Relaxed structures from a DFT study of these cases:
- bulk polar (Pca21) Hf0.5Zr0.5O2; ordered alloy, stress-free
- bulk fcc Pt; stress-free
- a shorted capacitor of polar (Pca21) Hf0.5Zr0.5O2 (111) between Pt(111) electrodes; 6 cation planes thick, ordered alloy, fcc Pt strained to fit the film, abrupt single-domain model

They can include metastable forms, forms that only their symmetry keeps from distorting, and reference structures, such as a clean host or a free molecule. Many lattices were held, and may come from another functional. Learned potentials proposed many of the starting structures, and made any amorphous part.

A periodic stack of film and electrode (10 Hf, 46 O, 35 Pt, 4 Y and 10 Zr atoms), relaxed in r2SCAN+rVV10 with its third lattice vector free:
105
Lattice="-3.4862 6.227 0 -7.2698 0 0 -2.3956 0.4707 30.2475" pbc="T T T"
Zr -5.392 2.86 0.021
Hf -1.895 2.92 0.171
O -3.636 1.681 0.538
O -9.254 5 0.936
O -7.212 2.71 0.994
O -0.833 0.071 1.702
O -4.822 3.385 1.986
O -7.05 5.898 2.119
O -2.088 2.883 2.307
O -5.694 0.841 2.788
Hf -3.75 1.696 2.789
Zr -7.493 1.778 2.896
Zr -8.895 4.939 3.016
Hf -5.381 5.023 3.093
O -7.149 3.788 3.532
O -1.956 0.872 3.818
O -3.45 4.775 3.898
O -4.306 2.19 4.673
O -8.301 5.514 4.985
O -7.044 1.794 5.09
O -5.569 5.001 5.226
O -9.181 2.97 5.7
Hf -7.231 3.817 5.756
Zr -1.622 0.842 5.935
Zr -3.722 3.889 5.861
Hf -5.379 0.924 6.048
O -10.652 5.901 6.465
O -5.44 3.01 6.787
O -3.429 0.676 6.858
O -7.793 4.306 7.638
O -8.307 1.408 7.912
O -3.254 3.908 8.045
O -5.562 0.895 8.175
O -5.393 5.076 8.691
Hf -10.718 5.945 8.696
Zr -7.197 6.015 8.807
Zr -5.101 2.958 8.91
Hf -8.858 3.029 9.006
O -3.38 1.798 9.445
O -8.924 5.138 9.737
O -6.916 2.771 9.807
O -7.762 0.216 10.559
O -4.572 3.456 10.926
O -6.776 6.056 10.989
O -9.058 3.014 11.135
Hf -3.44 1.834 11.707
Zr -7.223 1.9 11.784
Zr -8.592 5.072 11.821
O -5.362 0.983 11.882
Hf -5.115 5.13 11.972
O -6.91 3.953 12.36
O -1.674 0.967 12.606
O -10.441 4.903 12.611
O -3.654 2.184 13.781
O -6.936 1.958 13.93
O -8.406 5.339 14.037
O -5.24 5.02 14.106
Y -10.452 4.262 14.727
Y -8.815 0.972 14.798
Y -6.989 3.965 14.818
Y -5.219 1.039 14.874
O -8.889 2.985 15.595
O -10.506 6.264 15.671
Pt -4.26 1.54 17.582
Pt -8.893 2.479 17.629
Pt -6.271 3.301 17.571
Pt -5.759 5.953 17.567
Pt -6.921 0.591 17.658
Pt -8.295 5.114 17.687
Pt -3.74 4.15 17.765
Pt -7.605 1.856 19.949
Pt -2.944 0.988 20.016
Pt -4.983 2.755 20.122
Pt -9.64 3.656 20.078
Pt -7.023 4.54 20.076
Pt -11.703 5.43 20.093
Pt -9.058 6.322 20.066
Pt -6.516 1.096 22.394
Pt -8.529 2.869 22.387
Pt -7.944 5.546 22.441
Pt -5.345 6.436 22.436
Pt -3.897 1.987 22.494
Pt -5.911 3.76 22.495
Pt -10.559 4.644 22.456
Pt -7.477 2.005 24.743
Pt -2.832 1.141 24.802
Pt -9.515 3.798 24.812
Pt -6.899 4.688 24.825
Pt -11.54 5.563 24.793
Pt -8.928 6.458 24.802
Pt -4.885 2.898 24.941
Pt -8.422 2.917 27.195
Pt -10.479 4.688 27.151
Pt -7.874 5.575 27.212
Pt -12.502 6.512 27.152
Pt -6.418 1.132 27.25
Pt -3.806 1.99 27.265
Pt -5.829 3.81 27.301
O -10.504 4.667 29.159
O -3.693 1.763 29.344
O -5.946 4.316 29.461
O -8.234 1.33 29.75
O -8.116 5.453 29.996
Hf -6.156 6.344 30.073
Zr -9.981 6.366 30.244

A periodic stack of film and electrode (10 Hf, 46 O, 35 Pt, 4 Y and 10 Zr atoms), relaxed in r2SCAN+rVV10 with its third lattice vector free:
105
Lattice="-3.4862 6.227 0 -7.2698 0 0 -2.7282 1.1535 30.0336" pbc="T T T"
Y -8.966 3.394 0.071
O -3.42 2.191 0.523
O -7.007 2.678 0.688
O -8.919 5.459 0.807
O -0.715 0.486 1.785
O -4.677 3.886 1.945
O -3.347 0.16 2.172
O -9.123 3.371 2.332
Hf -3.573 2.204 2.73
O -5.505 1.292 2.761
Zr -7.338 2.19 2.844
Zr -8.669 5.407 2.946
Hf -5.188 5.47 3.1
O -6.961 4.215 3.489
O -1.765 1.361 3.862
O -3.226 5.222 3.91
O -4.116 2.643 4.652
O -8.108 5.934 4.977
O -6.843 2.231 5.081
O -5.375 5.446 5.24
Hf -7.034 4.249 5.708
O -8.976 3.401 5.762
Zr -3.506 4.333 5.811
Zr -1.415 1.276 5.913
Hf -5.171 1.362 6.006
O -10.448 6.345 6.48
O -5.229 3.451 6.772
O -3.231 1.121 6.855
O -7.57 4.735 7.633
O -8.102 1.837 7.95
O -3.05 4.354 8.044
O -5.365 1.335 8.162
O -5.186 5.529 8.659
Hf -10.512 6.377 8.669
Zr -6.992 6.449 8.766
Zr -4.9 3.407 8.851
Hf -8.649 3.486 8.961
O -3.185 2.236 9.428
O -8.716 5.582 9.74
O -6.7 3.233 9.824
O -7.592 0.636 10.596
O -4.286 3.998 10.846
O -6.524 6.45 10.987
O -8.835 3.458 11.122
O -5.184 1.408 11.639
Hf -3.243 2.271 11.59
Zr -7.009 2.324 11.712
Zr -8.368 5.509 11.817
Hf -4.843 5.586 11.952
O -6.615 4.343 12.405
O -8.765 1.475 12.712
O -10.162 5.416 12.806
O -3.911 2.915 13.407
O -7.653 6.138 13.788
O -6.592 2.329 13.9
O -5.018 5.609 14.147
O -8.625 3.642 14.493
Hf -6.724 4.393 14.556
Hf -4.876 1.498 14.741
Zr -10.496 4.395 14.735
Zr -8.332 1.404 14.771
O -10.001 6.485 15.326
O -2.964 1.78 15.488
O -5.044 3.502 15.552
Pt -7.276 5.064 17.27
Pt -7.864 2.427 17.443
Pt -9.312 6.811 17.414
Pt -3.186 1.508 17.526
Pt -5.278 3.312 17.594
Pt -9.894 4.21 17.577
Pt -4.672 5.979 17.556
Pt -7.814 6.723 19.768
Pt -8.961 1.402 19.906
Pt -6.327 2.274 19.857
Pt -8.361 4.06 19.873
Pt -5.776 4.95 19.887
Pt -10.427 5.833 19.931
Pt -3.725 3.165 19.973
Pt -7.419 1.277 22.22
Pt -6.84 3.928 22.177
Pt -8.869 5.725 22.19
Pt -6.274 6.616 22.186
Pt -4.798 2.165 22.303
Pt -9.483 3.042 22.296
Pt -11.507 4.85 22.293
Pt -7.884 2.972 24.508
Pt -7.309 5.654 24.494
Pt -5.869 1.174 24.58
Pt -5.27 3.865 24.602
Pt -9.967 4.733 24.576
Pt -11.988 6.537 24.607
Pt -3.269 2.059 24.794
Pt -8.37 4.684 26.79
Pt -6.288 2.913 26.892
Pt -5.72 5.574 26.945
Pt -8.909 2.065 26.977
Pt -10.381 6.427 26.976
Pt -4.306 1.121 27.142
Pt -10.964 3.799 27.182
O -8.171 2.446 28.9
O -5.926 5.58 28.947
O -8.103 6.849 29.229
Y -7.854 4.558 29.785
Y -9.886 1.448 29.877
Y -6.48 1.391 29.894
